Formula & Symmetry & System & Theory & Computed smallest valence-to-conduction band gap at the same k-point [eV] & experiment \\
\hline
ordered Sc0.25Al0.75N(11-20) surface & No. 156 & slab thickness = 6.4 Å & HSE06 & 3.700 & - \\
La3LuO6(11-20) surface & No. 156 & slab thickness = 7.7 Å & PBE & 2.782 & - \\
cubic CsO4Cl & F-43m & (001) surface, 4.0 Å film & PBE0@PBE & 7.858 & - \\
Hf3ZrSe8 & P2/m & - & PBE+D3(BJ) & 0.393 & - \\
ZrO2 & P42/nmc & (100) surface, 5.4 Å film & HSE06 & 4.117 & ZrO2 (tetragonal, P42/nmc): smallest direct gap = 5.87 eV (film, nanostructure, 5 nm layers in Al2O3 nanolaminate, Al2O3 absorption subtracted, optical transmission and reflection) \\
GeZrO4(100) surface & No. 65 & slab thickness = 9.8 Å & r2SCAN & 1.132 & - \\
ZnWO4 & P2/c & (001) surface, 7.4 Å film & LDA & 2.043 & - \\
Hf2SnS3Se3 & No. 8 & 2D sheet, 2-layer stack & PBE0@PBE & 2.343 & - \\
CsCl-type muriate of potash(110) surface & - & slab thickness = 16.3 Å & PBE & 4.242 & bulk KCl (rock-salt, Fm-3m): band gap = 8.5 eV (approximate) \\
MgCd3Te4 & R3m & (11-20) surface, 11.5 Å film & PBEsol & 1.532 & - \\
dicopper oxide(111) surface & No. 224 & slab thickness = 7.3 Å & PBEsol & 0.600 & bulk Cu2O (cuprite, Pn-3m): band gap = 2.2 eV \\
InAlAsSb(11-20) surface & No. 160 & slab thickness = 8.7 Å & PBE & 1.021 & - \\